Simulation summary

compound	symmetry	theory	average Ca-site bond length (4 nearest neighbors) [Å]
Ca2Zn4S2TeSe3	C2	r2SCAN meta-GGA	2.746
CaCu2SiS3Se	Cm	r2SCAN meta-GGA	2.787
ZnCa3O4	Pm	r2SCAN meta-GGA	2.278